Simulation summary

an O vacancy near the interface of HfO2 on Si(001), 1.1 Å into the amorphous HfO2 from interface 1, the upper (001) face of Si against HfO2, total charge 0, reaction: the O vacancy + H2 → 2 H on its cations; r2SCAN+rVV10 (remark: one path at one site in one model; the bonds that change differ from those named; more than one step, with one saddle converged; not checked against measurements); reverse barrier: 1.02 eV
InAs (111)B (clean, 2x2 reconstruction), reaction Ga(CH3)3(g) → Ga(CH3)2* + CH3* (dissociative adsorption) at two atoms of one trimer (bare As and bare As), 1.92 nm² surface cell; HSE06-D3(BJ)//r2SCAN+rVV10 (remark: r2SCAN+rVV10 missed its lab check on barriers; other bonds change too); reverse barrier: 0.77 eV
otherwise clean AlN(10-10) surface, reaction NH2* + H* → NH* + H2(g) (elimination from an adsorbed fragment; the group's H leaves with the other site's H) at two bonded surface atoms (Al-NH2 and N-H), 1.23 nm² surface cell; r2SCAN+rVV10 (remark: not checked against measurements; a structure isn't fully relaxed; other bonds change too; the path's product lies well above the lowest; the surface rearranged as it relaxed); reverse barrier (from the adsorbed products): 1.03 eV
Ga DB (As_2O back-bonded) near Al₂O₃/In₀.₅Ga₀.₅As(001) with cation termination, 0.5 Å into the In0.5Ga0.5As from interface 1, the upper cation-terminated (001) face of In0.5Ga0.5As against Al2O3, total charge 0, reaction: Ga-H + H2O → Ga-OH + H2; HSE (remark: one path at one site in one model; the products have a lower arrangement; not checked against measurements); reverse barrier: 1.11 eV; reaction energy (final less initial state): 0.08 eV
aminated (001) monoclinic HfO₂ covered by 3.8 bridging NH₂ and 3.8 bridging OH per square nanometre, etch step *Hf + *OH + HF(g) + NH3(g) → *Hf-F + H2O(g) + NH3(g) (HF turning OH into H2O, with NH3 as the proton's relay), 1.06 nm² surface cell; rev-vdW-DF2//r2SCAN+rVV10 (remark: not checked against measurements; other bonds change too; the barrier may be largely the molecule's release from another site; the path doesn't form the gaseous product; the surface is metastable, as it has a lower form); reverse barrier (from the adsorbed products): 0.49 eV
Ge(100)-(2×1):H with one H per dimer atom, etch step (*Ge)2Ge(OH)2 + H2O(g) + NH3(g) → (*Ge)Ge(OH)3 + *GeH + NH3(g) (H2O breaking the Ge-Ge back bond, with NH3 as the proton's relay; once the site has reacted with 1 H2O), 1.28 nm² surface cell; rev-vdW-DF2//r2SCAN+rVV10 (remark: r2SCAN+rVV10 missed its lab check on barriers; a barrierless path may exist; a higher saddle may lie on the way; the saddle covers only a later part of the step; the saddle covers only part of the step); reverse barrier (from the adsorbed products): 0.84 eV
otherwise H-covered Si(001)-2×1, reaction GeH3* + H* → GeH2* + H2(g) (elimination from an adsorbed fragment; the group's H leaves with the other site's H) at the two atoms of one dimer (Ge-GeH3 and Ge-H), 2.36 nm² cell; RPBE//r2SCAN+rVV10 (remark: not checked against measurements; the path's product lies well above the lowest); reverse barrier (from the adsorbed products): 0.02 eV
clean 4H-SiC(11-20), etch step Cl2(g) → 2 Cl (each on 1 Si) (Cl2 breaking its Cl-Cl bond), 1.07 nm² surface cell; rev-vdW-DF2//r2SCAN+rVV10 (remark: not checked against measurements; a spin crossing wasn't calculated; its electronic state is in doubt; the path was followed in a higher electronic state; the saddle may be that of another motion); reverse barrier: 3.13 eV